Compound, Case, Functional, Remark, "O 1s binding energy shift in the initial-state approximation, relative to the O mean in the pristine film [eV]", Initial-state ΔBE(O 1s) vs. the same atom without the defect [eV]
amorphous InGaZnO4 of low density (5.24 g/cm³), "O atom (bonded to 2 In and 1 Ga; 3.17 Å from the defect) at an O vacancy holding one H (charge -1; as H on metal; the missing O was bonded to 1 In, 1 Ga and 1 Zn; nearest metals Zn at 1.6 Å, Ga at 2.1 Å, In at 2.7 Å, In at 3.6 Å and In at 3.7 Å)", r²SCAN, "not checked against measurements; a learned potential made the glass; metals trap two of the electrons, and in HSE06 such forms are almost never as stable as charge +1; includes a lasting rearrangement of the glass; without the cell's charged background, about 0.2 eV higher per unit of positive charge; with the core hole its sign may differ", -0.35, -0.24
a-In–Ga–Zn–O with cation ratio In:Ga:Zn = 4:2:3, "O atom (bonded to 1 In and 3 Zn; 3.26 Å from the defect) at interstitial H (charge +1; as a hydroxyl; nearest metals Zn at 2.5 Å, Zn at 2.5 Å, In at 2.5 Å, Ga at 2.8 Å and Ga at 2.8 Å)", r²SCAN, "not checked against measurements; a learned potential made the glass; without the cell's charged background, about 0.2 eV higher per unit of positive charge; with the core hole its sign may differ", 0.27, 0.13
In-Ga-O in the amorphous phase (In:Ga at. ratio 3:1), "O atom (of a hydroxyl; neighbours In at 2.17 Å (which has 6 O), Ga at 2.17 Å (6 O), In at 2.34 Å (5 O); H at 0.979 Å; 0.98 Å from the defect) at an O vacancy holding two H (charge +2; as one H on metal and a hydroxyl; the missing O was bonded to 3 In; nearest metals In at 1.8 Å, In at 2.2 Å, In at 2.3 Å, In at 3.7 Å and In at 3.7 Å)", r²SCAN, "not checked against measurements; a learned potential made the glass; without the cell's charged background, about 0.2 eV higher per unit of positive charge; with the core hole its sign may differ", 0.91, 1.59
amorphous In-Ga-Zn oxide (In:Ga:Zn = 1:1:2), "O atom (bonded to 3 Ga; 3.35 Å from the defect) at an O vacancy holding one H (charge -1; as H on metal; the missing O was bonded to 1 In and 2 Zn; nearest metals Zn at 1.6 Å, Zn at 1.9 Å, In at 2.0 Å, Zn at 3.0 Å and Zn at 3.1 Å)", r²SCAN, "not checked against measurements; a learned potential made the glass; it may ionize in a larger cell; metals trap two of the electrons, and in HSE06 such forms are almost never as stable as charge +1; without the cell's charged background, about 0.2 eV higher per unit of positive charge; with the core hole its sign may differ", 0.62, -0.03
In-Zn-O in the amorphous phase (In:Zn at. ratio 2:1), "O atom (bonded to 3 In and 1 Zn; 2.14 Å from the defect) at interstitial H (charge +1; as a hydroxyl; nearest metals Zn at 2.7 Å, In at 2.7 Å, In at 2.9 Å, Zn at 3.0 Å and In at 3.2 Å)", r²SCAN, "not checked against measurements; a learned potential made the glass; without the cell's charged background, about 0.2 eV higher per unit of positive charge; with the core hole its sign may differ", -0.38, -0.18
In-Zn-O in the amorphous phase (In:Zn at. ratio 1:1), "O atom (bonded to 2 In and 2 Zn; to 2 In and 3 Zn without the defect; 3.43 Å from the defect) at interstitial H (charge +1; as a hydroxyl; nearest metals Zn at 2.4 Å, Zn at 2.6 Å, In at 2.6 Å, In at 2.8 Å and In at 3.0 Å)", r²SCAN, "not checked against measurements; a learned potential made the glass; without the cell's charged background, about 0.2 eV higher per unit of positive charge; with the core hole its sign may differ", 0.11, 0.01
amorphous In-Ga-Zn oxide (In:Ga:Zn = 1:3:2), "O atom (bonded to 1 In, 2 Ga and 1 Zn; 2.70 Å from the defect) at an O vacancy holding one H (charge +1; as H on metal; the missing O was bonded to 1 In and 2 Ga; nearest metals Ga at 1.9 Å, Ga at 1.9 Å, In at 2.7 Å, Zn at 3.4 Å and In at 3.5 Å)", r²SCAN, "not checked against measurements; a learned potential made the glass; without the cell's charged background, about 0.2 eV higher per unit of positive charge; with the core hole its sign may differ", 0.83, 0.17
a-In–Ga–Zn–O with cation ratio In:Ga:Zn = 3:1:2, "O atom (bonded to 1 In and 2 Zn; 3.07 Å from the defect) at an O vacancy holding one H (charge +1; as H on metal; the missing O was bonded to 1 In, 1 Ga and 2 Zn; nearest metals Zn at 2.0 Å, Zn at 2.0 Å, In at 2.5 Å, Ga at 2.9 Å and Ga at 3.2 Å)", r²SCAN, "not checked against measurements; a learned potential made the glass; without the cell's charged background, about 0.2 eV higher per unit of positive charge; with the core hole its sign may differ", -0.65, 0.12
Ga-Zn-O in the amorphous phase (Ga:Zn at. ratio 1:2), "O atom (bonded to 2 Ga and 1 Zn; 2.74 Å from the defect) at interstitial H (charge -1; as H on metal; nearest metals Zn at 1.6 Å, Zn at 1.8 Å, Zn at 2.8 Å, Zn at 3.2 Å and Ga at 3.3 Å)", r²SCAN, "not checked against measurements; a learned potential made the glass; usually not the lowest form at this charge; includes a lasting rearrangement of the glass; without the cell's charged background, about 0.2 eV higher per unit of positive charge; with the core hole its sign may differ", -0.17, -0.22
a-In–Ga–Zn–O with cation ratio In:Ga:Zn = 2:1:1, "O atom (bonded to 2 In and 1 Ga; 3.20 Å from the defect) at interstitial H (charge +1; as a hydroxyl; nearest metals In at 2.6 Å, Ga at 2.6 Å, In at 2.6 Å, Ga at 2.6 Å and In at 2.9 Å)", r²SCAN, "not checked against measurements; a learned potential made the glass; includes a lasting rearrangement of the glass; without the cell's charged background, about 0.2 eV higher per unit of positive charge; with the core hole its sign may differ", -0.02, 0.06
amorphous Ga-Zn oxide (Ga:Zn = 5:1), "O atom (bonded to 3 Ga; 3.53 Å from the defect) at interstitial H (charge +1; as a hydroxyl; nearest metals Ga at 2.3 Å, Ga at 2.4 Å, Ga at 2.5 Å, Ga at 2.5 Å and Ga at 3.1 Å)", r²SCAN, "not checked against measurements; a learned potential made the glass; without the cell's charged background, about 0.2 eV higher per unit of positive charge; with the core hole its sign may differ", 0.05, 0.32
a-In–Ga–Zn–O with cation ratio In:Ga:Zn = 2:3:1, "O atom (bonded to 3 Ga; 2.86 Å from the defect) at interstitial H (charge -1; as a hydroxyl; nearest metals Zn at 2.5 Å, Ga at 2.6 Å, In at 2.8 Å, In at 2.9 Å and In at 3.0 Å)", r²SCAN, "not checked against measurements; a learned potential made the glass; metals trap two of the electrons, and in HSE06 such forms are almost never as stable as charge +1; includes a lasting rearrangement of the glass; without the cell's charged background, about 0.2 eV higher per unit of positive charge; with the core hole its sign may differ", -0.11, 0.17
amorphous In-Ga-Zn oxide (In:Ga:Zn = 1:3:6), "O atom (bonded to 1 Ga and 3 Zn; 3.77 Å from the defect) at an O vacancy holding two H (charge +2; as one H on metal and a hydroxyl; the missing O was bonded to 1 Ga and 3 Zn; nearest metals Ga at 1.7 Å, Zn at 2.0 Å, Zn at 2.1 Å, Zn at 2.4 Å and Ga at 3.3 Å)", r²SCAN, "not checked against measurements; a learned potential made the glass; includes a lasting rearrangement of the glass; without the cell's charged background, about 0.2 eV higher per unit of positive charge; with the core hole its sign may differ", -0.34, 0.01